| Formula | Symmetry | Case | Theory | Remark | Result |
|---|---|---|---|---|---|
| fluorinated bixbyite In2O3(111), with 3.4 bridging F per nm² | - | recoil ejection of InF from the surface, kick along the outward normal to the group InF as a whole with ligands that it shared with its neighbours, which has 3 In-O, 2 In-F and 2 F-In bonds to the surface and whose In lies 1.50 Å below the highest atom, 1.78 nm² cell at 0 K, one trajectory after a recoil of 12.94 eV, the departing fragment being the kicked atoms with any ligands that hung on them, less any that have broken away | r²SCAN molecular dynamics | - | rise of the departing fragment (at 13.62 fs) 0.57 Å; rise of the departing fragment (at 25.08 fs) 1.01 Å; rise of the departing fragment (at 40.47 fs) 1.52 Å; rise of the departing fragment (at 57.73 fs) 2.01 Å; rise of the departing fragment (at 80.47 fs) 2.52 Å; rise of the departing fragment (at 107.47 fs) 3.03 Å |
| monoclinic HfO2 | P2_1/c, no. 14 | H(i)–In(Hf) center, net spin 1 μB at charge -1 and 0 μB at charge -2, in a metastable form at charge -2 | HSE06 | one charge is never the lowest (negative U); a lower electronic state was found; the pair isn't bound at some charges; one charge would lose its carrier to a band; such energies were too low in their lab check | vertical photoionization energy (electron release from charge -2) 0.74 eV |
| MgAl2O4 spinel | Fd-3m, no. 227 | Sr(Mg) | DD-RSH-CAM | - | highest stable charge 2 e; lowest stable charge 0.00 e |
| aqueous conversion of [Ce(C8H4O4)(H2O)8]⁺ (tricapped trigonal prismatic, doublet, ligand bound by 1 carboxyl O) to [Ce(C8H4O4)(H2O)6]⁺ (square antiprismatic, doublet, ligand bound by 2 carboxyl O) | - | balanced by liquid water; ligand, in any protonation state: phthalate | PBE0-D3(BJ)/SMD//B3LYP-D4 with no outer waters | not checked against measurements | standard Gibbs energy change at 25 °C -16.7 kJ/mol |
| (CH3)2NNH2* → N(CH3)2* + NH2* on rhodium(111) with a preadsorbed acac layer of 1.9 acac per nm² | - | 1.57 nm² cell, acac: acetylacetonate | harmonic transition-state theory on rev-vdW-DF2 | this method missed its lab check on clean surfaces' barriers; may be too fast, as any rise to the separated fragments isn't counted | log10 of the forward rate constant in s⁻¹ (200 °C) 9.9; log10 of the forward rate constant in s⁻¹ (300 °C) 10.8; log10 of the forward rate constant in s⁻¹ (400 °C) 11.5 |
| a Ga dangling bond (backed by three N) with Zn in place of the Ga near the interface of Si3N4 on the polar faces of GaN | - | 0.6 Å into the GaN from interface 1, the Ga face, (0001), of GaN against Si3N4 | HSE06 | one site in one model; a hybrid's energy for a metal is a doubtful reference; not checked against measurements | passivation reaction energy (negative if exothermic) exchanging atoms with hcp Zn and α-Ga (Fermi level at mid-gap of GaN) 0.60 eV |
| α-Al2O3 | - | Zn(Al)–Hf(Al) center, in its lowest form at each charge | HSE06 | the supercell may bias an open shell's anisotropy; not checked against measurements | transition level above the valence band top at a hydrostatic volume change of -1.5% (+1/0) 0.434 eV; transition level above the valence band top at a hydrostatic volume change of +1.5% (+1/0) 0.401 eV; transition level above the valence band top at -2% biaxial strain in the (001) plane (+1/0) 0.448 eV; transition level above the valence band top at +2% biaxial strain in the (001) plane (+1/0) 0.191 eV; transition level above the valence band top at -1% strain under uniaxial stress along [100] in the most favourable orientation (+1/0) 0.449 eV; transition level above the valence band top at +1% strain under uniaxial stress along [100] in the most favourable orientation (+1/0) 0.399 eV |
| amorphous In-Ga-Zn-O (In:Ga:Zn = 10:1:1) | - | In atom (bonded to 5 O; 2.49 Å from the defect) at an O vacancy holding one H (charge +1; as H on metal; the missing O was bonded to 4 In; nearest metals In at 2.0 Å, In at 2.5 Å, In at 2.6 Å, In at 3.4 Å and In at 4.2 Å) | LAK on r²SCAN geometries | such values missed their lab check, which had only other elements; a learned potential made the glass; the sign means little, as η is near 1 | quadrupole coupling C_Q of ¹¹⁵In -190 MHz |
| Ge(100)-(2×1), with one SH and one H on each dimer, and every SH on the same side of the row | - | band of the S-H stretch of weakly hydrogen-bonded SH bonded to Ge (one mode per cell) at the reacting site after the step S-H* + MoO2Cl2 → S-MoO2Cl* + HCl, 1.3 nm² cell | rev-vdW-DF2 | not checked against measurements; the product may have lower forms | infrared intensity (per cell, field normal to the surface) 0.1 km/mol |
| (101) surface of α-cristobalite SiO2 with 4.9 Q³ silanols/nm² | - | band of the C-O stretch of O bonded to C and Hf (mixed with the Hf-O stretch of O bonded to C and Hf; one mode per cell) at the reacting site after the step O-HfCl3* + tBuOH → O-HfCl2(OtBu)* + HCl (earlier: HfCl4 binds at O-H and loses Cl as HCl), 1.6 nm² cell | PBEsol | such values missed their lab check in r2SCAN+rVV10; the product may have lower forms | harmonic wavenumber 933 cm-1 |
| bare GaAs(110) | - | etch step (*As)2(*AsH)GaF → the surface without it + GaF(g) (GaF leaving; once the site has reacted with 1 HF), 1.35 nm² cell | HSE06-D3(BJ)//r²SCAN+rVV10 | not checked against measurements; a spin crossing wasn't calculated; it's only for a move to another site; the saddle may be that of another motion | overall barrier (largest rise from any state to a later one, desorption included) 2.83 eV |
| a Si vacancy near the interface of SiO2 on 4H-SiC(1-100) | - | 0.2 Å into the 4H-SiC from interface 2, at a site bonded to 3 C + 1 O, Fermi level at the VBM of 4H-SiC, against Si | HSE06 | one site in one model; the defect moves or rebonds away from this site; not checked against measurements | formation energy (charge +2) 5.23 eV; formation energy (charge +1) 6.31 eV; formation energy (charge 0) 8.05 eV |
| (0001) face of wurtzite-structure ZnO after hydroxylation, carrying 5.6 OH bridges per nm² | - | I atom (in I3Sn; bonded to Sn, and to Zn of the surface; one of 2 alike) of the adsorbed product of the step O-H* + SnI4 → O-SnI3* + HI, coverage 0.92 per nm² | PBEsol ΔSCF on r²SCAN+rVV10 geometries | not checked against measurements; the slab has an unscreened polarization field; the product may have lower forms | core-level I 3d5/2 binding-energy shift (relative to I bonded to Sn in gaseous SnI4) -3.36 eV |
| reaction Ru(CH2CHCHCH2)(PhEt)* + O* → Ru(CH2CHCHCH)(PhEt)* + OH* on Ru(10-15) | - | PhEt: ethylbenzene | harmonic transition-state theory on RPBE//rev-vdW-DF2 | an adsorbate's ring lies on the surface, and has nearly left its metal; a lower path, on which other bonds change too, may exist; a much lower path may exist; further bonds break past the saddle | log10 of the backward rate constant in s⁻¹ (300 °C, per site at unit coverages) -15.3 |
| Si2CN4 | Aea2 | Sn on Si's site | r2SCAN | this charge state isn't settled | distance from the Sn atom to its nearest neighbour, N (charge +1) 1.98 Å; displacement of the Sn atom from the lattice site (charge +1) 0.16 Å |
| amorphous In-Ga-Zn-O (In:Ga:Zn = 1:3:2) | - | O atom (bonded to 1 In and 2 Ga; to 1 In, 2 Ga and 1 Zn without the defect; 3.78 Å from the defect) at an O vacancy with one H 3.9 Å away (charge -1; as H on metal; the missing O was bonded to 2 Ga and 1 Zn; the metals nearest to the vacant site are Zn at 1.2 Å, Ga at 1.8 Å, Ga at 2.2 Å, Zn at 3.1 Å and Zn at 3.6 Å) | LAK on r²SCAN geometries | such values missed their lab check; a learned potential made the glass; metals trap two of the electrons, and in HSE06 such forms are almost never as stable as charge +1; includes a lasting rearrangement of the glass | quadrupole coupling C_Q of ¹⁷O 3.71 MHz |